Computed values

crystal & symmetry & experiment & functional & result \\
\hline
AcPb$_3$ & No. 221 & - & DFT-r2SCAN & calculated density 10.94 g/cm^3; energy above the convex hull of competing phases -34 meV/atom; E$_{coh}$ 3.51 eV/atom; Fermi-level density of states 0.64 per eV per atom \\
Al$_8$Ti$_8$Ta$_5$Nb$_3$O$_{48}$ & No. 8 & - & DFT-r2SCAN & calculated density 5.69 g/cm^3; energy above the convex hull of competing phases 28 meV/atom; E$_{coh}$ 6.82 eV/atom \\
AgBe3AlO5 & R3m, No. 160 & - & DFT-r2SCAN & calculated density 4.75 g/cm^3; energy above the convex hull of competing phases 17 meV/atom; E$_{coh}$ 5.85 eV/atom \\
BiInSe & Pnma & - & r2SCAN+rVV10 & calculated density 7.27 g/cm^3; E$_{coh}$ 3.08 eV/atom \\
Na2ZnSnS4 & I-42m & - & DFT-r2SCAN & calculated density 3.50 g/cm^3; energy above the convex hull of competing phases 81 meV/atom; E$_{coh}$ 3.27 eV/atom \\
Mg$_2$Zr$_5$O$_{12}$ & No. 2 & - & DFT-r2SCAN & calculated density 5.20 g/cm^3; energy above the convex hull of competing phases 47 meV/atom; E$_{coh}$ 6.99 eV/atom \\
Ni$_3$CuZn$_4$ & No. 139 & - & DFT-r2SCAN & calculated density 8.84 g/cm^3; energy above the convex hull of competing phases 5 meV/atom; E$_{coh}$ 3.18 eV/atom; Fermi-level density of states 0.32 per eV per atom \\
InGaSiSe$_2$ & No. 156 & - & r2SCAN+rVV10 & calculated density 4.83 g/cm^3; energy above the convex hull of competing phases 16 meV/atom; E$_{coh}$ 3.70 eV/atom \\
Fe$_3$Co$_9$Si$_3$B & No. 107 & - & DFT-r2SCAN & calculated density 7.89 g/cm^3; energy above the convex hull of competing phases 90 meV/atom; E$_{coh}$ 5.05 eV/atom; Fermi-level density of states 0.26 per eV per atom \\
LiHf2Co2CuSn2 & R3m & - & DFT-r2SCAN & calculated density 10.69 g/cm^3; E$_{coh}$ 4.57 eV/atom \\
AuGe & No. 65 & - & DFT-r2SCAN & calculated density 10.96 g/cm^3; energy above the convex hull of competing phases 36 meV/atom; E$_{coh}$ 3.59 eV/atom; Fermi-level density of states 0.17 per eV per atom \\
HoScB$_4$ & No. 191 & - & DFT-r2SCAN & calculated density 6.41 g/cm^3; energy above the convex hull of competing phases 11 meV/atom; Fermi-level density of states 0.29 per eV per atom \\
CdZnHf2N4 & P3m1 & - & r2SCAN+rVV10 & calculated density 9.63 g/cm^3; E$_{coh}$ 5.57 eV/atom \\
CaBe$_2$N$_2$ & No. 140 & - & DFT-r2SCAN & calculated density 2.73 g/cm^3; energy above the convex hull of competing phases -92 meV/atom; E$_{coh}$ 5.13 eV/atom \\
In$_7$Se$_2$S$_7$ & No. 156 & - & r2SCAN+rVV10 & calculated density 5.02 g/cm^3; energy above the convex hull of competing phases 36 meV/atom; E$_{coh}$ 3.54 eV/atom; Fermi-level density of states 0.06 per eV per atom \\
SbAs (antimony arsenide) & No. 62 & SbAs (hexagonal, R-3m): density = 6 g/cm³ (298 K) & DFT-r2SCAN & calculated density 5.70 g/cm^3; energy above the convex hull of competing phases 1 meV/atom; E$_{coh}$ 2.71 eV/atom \\
Ga$_3$AsS$_3$ & No. 8 & - & r2SCAN+rVV10 & calculated density 4.08 g/cm^3; energy above the convex hull of competing phases 25 meV/atom; E$_{coh}$ 3.74 eV/atom \\
MgP8Te & P21/m & - & r2SCAN+rVV10 & calculated density 2.87 g/cm^3; energy above the convex hull of competing phases 40 meV/atom; E$_{coh}$ 3.44 eV/atom \\
CsRb$_3$CaP & No. 129 & - & DFT-r2SCAN & calculated density 2.04 g/cm^3; energy above the convex hull of competing phases 34 meV/atom; E$_{coh}$ 1.86 eV/atom; Fermi-level density of states 0.40 per eV per atom \\
PbBi$_2$Se$_4$ & No. 166 & - & r2SCAN+rVV10 & calculated density 7.70 g/cm^3; E$_{coh}$ 3.22 eV/atom \\
Cu6Zn6Al & I4/mmm & - & DFT-r2SCAN & calculated density 8.10 g/cm^3; energy above the convex hull of competing phases 29 meV/atom; E$_{coh}$ 2.88 eV/atom; Fermi-level density of states 0.21 per eV per atom \\
ZnGe5P2 & P-4m2 & - & DFT-r2SCAN & calculated density 4.76 g/cm^3; E$_{coh}$ 3.56 eV/atom; Fermi-level density of states 0.005 per eV per atom \\
NiSnO$_3$ (nickel(II) stannate) & No. 148 & - & r2SCAN+U & calculated density 6.71 g/cm^3; energy above the convex hull of competing phases 52 meV/atom \\
Ta2H3 & R-3c & - & DFT-r2SCAN & calculated density 14.09 g/cm^3; energy above the convex hull of competing phases 99 meV/atom; E$_{coh}$ 4.66 eV/atom; Fermi-level density of states 0.21 per eV per atom \\
LiMgB$_3$ & No. 166 & - & DFT-r2SCAN & calculated density 2.00 g/cm^3; energy above the convex hull of competing phases 42 meV/atom; E$_{coh}$ 4.55 eV/atom; Fermi-level density of states 0.21 per eV per atom \\
Be2Al2O5 & Pna21 & - & DFT-r2SCAN & calculated density 2.94 g/cm^3; energy above the convex hull of competing phases 115 meV/atom; E$_{coh}$ 6.28 eV/atom \\
V$_2$Mo$_2$C$_3$ & No. 139 & - & DFT-r2SCAN & calculated density 7.37 g/cm^3; energy above the convex hull of competing phases 100 meV/atom; E$_{coh}$ 6.52 eV/atom; Fermi-level density of states 0.49 per eV per atom \\
Gd$_2$W$_4$O$_{15}$ & No. 14 & - & DFT-r2SCAN & calculated density 6.24 g/cm^3; energy above the convex hull of competing phases 24 meV/atom; E$_{coh}$ 6.64 eV/atom \\
wurtzite cadmium(II) telluride & - & density = 5.9 g/cm³ (wurtzite, 300 K); CdTe (zincblende, F-43m): cohesive energy = 2.08 eV per atom & DFT-r2SCAN & calculated density 5.65 g/cm^3; energy above the convex hull of competing phases -331 meV/atom; E$_{coh}$ 2.24 eV/atom \\
MnTiO$_4$ & No. 109 & - & r2SCAN+U & calculated density 4.68 g/cm^3; energy above the convex hull of competing phases 21 meV/atom \\
rutile-type iridium(IV) oxide & - & density = 11.7 g/cm³ (tetragonal, 298 K), cohesive energy = 4.6736 eV per atom (tetragonal, 0 K) & DFT-r2SCAN & calculated density 11.69 g/cm^3; energy above the convex hull of competing phases -247 meV/atom; E$_{coh}$ 5.19 eV/atom; Fermi-level density of states 0.47 per eV per atom \\
YSbO$_4$ & No. 2 & - & DFT-r2SCAN & calculated density 6.08 g/cm^3; energy above the convex hull of competing phases -62 meV/atom; E$_{coh}$ 5.63 eV/atom \\